1. lanthanum rhodium platinum silicide (La2Rh2PtSi3) in Amm2: r2SCAN meta-GGA PDOS(E_F) of lanthanum 5d orbitals per eV per atom of La 0.55, PDOS(E_F) of lanthanum 4f orbitals per eV per atom of La 0.077, PDOS(E_F) of rhodium 4d orbitals per eV per atom of Rh 0.35, PDOS(E_F) of platinum 5d orbitals per eV per atom of Pt 0.19, PDOS(E_F) of silicon 3p orbitals per eV per atom of Si 0.29
2. CaIn5Bi2 intermetallic in Pbam: r2SCAN+rVV10 PDOS(E_F) of calcium 3d orbitals per eV per atom of Ca 0.26, PDOS(E_F) of indium 5s orbitals per eV per atom of In 0.091, PDOS(E_F) of indium 5p orbitals per eV per atom of In 0.22, PDOS(E_F) of bismuth 6s orbitals per eV per atom of Bi 0.036, PDOS(E_F) of bismuth 6p orbitals per eV per atom of Bi 0.36
3. In3Bi2 intermetallic in C2/c: r2SCAN+rVV10 PDOS(E_F) of indium 5s orbitals per eV per atom of In 0.11, PDOS(E_F) of indium 5p orbitals per eV per atom of In 0.24, PDOS(E_F) of bismuth 6s orbitals per eV per atom of Bi 0.040, PDOS(E_F) of bismuth 6p orbitals per eV per atom of Bi 0.34
4. SrCr3B4O12 in R32: r2SCAN+U PDOS(E_F) of strontium 4d orbitals per eV per atom of Sr 0.039, PDOS(E_F) of chromium 3d orbitals per eV per atom of Cr 0.96, PDOS(E_F) of boron 2p orbitals per eV per atom of B 0.015, PDOS(E_F) of oxygen 2p orbitals per eV per atom of O 0.22
5. BaNi2Sb2 in I4/mmm: r2SCAN meta-GGA PDOS(E_F) of barium 5d orbitals per eV per atom of Ba 0.47, PDOS(E_F) of nickel 3d orbitals per eV per atom of Ni 0.63, PDOS(E_F) of antimony 5s orbitals per eV per atom of Sb 0.036, PDOS(E_F) of antimony 5p orbitals per eV per atom of Sb 0.38
6. calcium tin antimonide (CaSnSb) in Cmcm: r2SCAN+rVV10 PDOS(E_F) of calcium 3d orbitals per eV per atom of Ca 0.28, PDOS(E_F) of tin 5s orbitals per eV per atom of Sn 0.055, PDOS(E_F) of tin 5p orbitals per eV per atom of Sn 0.55, PDOS(E_F) of antimony 5s orbitals per eV per atom of Sb 0.035, PDOS(E_F) of antimony 5p orbitals per eV per atom of Sb 0.31
7. SrIrSn2 intermetallic in Cmcm: r2SCAN meta-GGA PDOS(E_F) of strontium 4d orbitals per eV per atom of Sr 0.31, PDOS(E_F) of iridium 5d orbitals per eV per atom of Ir 0.50, PDOS(E_F) of tin 5s orbitals per eV per atom of Sn 0.073, PDOS(E_F) of tin 5p orbitals per eV per atom of Sn 0.33
8. VRh4Zn3 intermetallic in R-3m: r2SCAN meta-GGA PDOS(E_F) of vanadium 3d orbitals per eV per atom of V 0.78, PDOS(E_F) of rhodium 4d orbitals per eV per atom of Rh 0.46, PDOS(E_F) of zinc 3d orbitals per eV per atom of Zn 0.015